First-principles data

[DFT-r2SCAN] SrHo2S4 in Pnma, (100) surface, ending in Sr over S (remark: 4f levels left out): mean tensile surface stress (τ11 + τ22)/2 = -0.3 N/m